Computed values

Task: estimate the HSE06 result for CTi<sub>4</sub> (Pm-3m, #221).
Answer: calculated band gap 0.00 eV